DFT results

The recoil ejection of H from the surface of Si(110), with one H on each top Si atom, then modified (added HF: 1.6 per nm²) (kick along the outward normal to the H atom, which has 1 H-Si bond to the surface and lies 0.71 Å below the highest atom, 1.25 nm² cell at 0 K) was studied in r2SCAN molecular dynamics (remark: not checked against measurements), where its outward kinetic energy left to the H once it has escaped (estimated after a recoil of 4.434 eV) equals 0.13 eV and its outward kinetic energy left to the H once it has escaped (estimated after a recoil of 5.742 eV) equals 1.59 eV. Within r2SCAN molecular dynamics, the recoil ejection of H from the surface of amorphous SiO2 with 2.1 OSiMe3 and 2.1 OH per nm² (kick along the outward normal to the H atom, which has 1 H-O bond to the surface and lies 3.80 Å below the highest atom, 1.45 nm² cell at 0 K) (remark: not checked against measurements; a learned potential made the glass) is found to have an outward kinetic energy left to the H once it has escaped (estimated after a recoil of 8.55 eV) of 1.15 eV, an outward kinetic energy left to the H once it has escaped (estimated after a recoil of 9.041 eV) of 2.19 eV and an outward kinetic energy left to the H once it has escaped (estimated after a recoil of 10.11 eV) of 3.68 eV. The recoil ejection of H from the surface of initially bare Mo(110), then modified (added H: 7.2 per nm²) (kick along the outward normal to the H atom, which has 3 H-Mo bonds to the surface and is outermost, 0.84 nm² cell at 0 K) was studied in r2SCAN molecular dynamics (remark: not checked against measurements), where its outward kinetic energy left to the H once it has escaped (estimated after a recoil of 3.318 eV) equals 0.08 eV and its outward kinetic energy left to the H once it has escaped (estimated after a recoil of 4.79 eV) equals 1.57 eV.